cubic CsPbBr3 in Pm-3m, +1% uniaxial strain along [110]
functional: GW (G0W0 from LDA)
calculated smallest direct gap: 2.627 eV